Task: estimate the r2SCAN+U result for Ni2O6PaY [P21/c].
Answer: average on-site plus induced spin moment μ_s per Ni 2 μ_B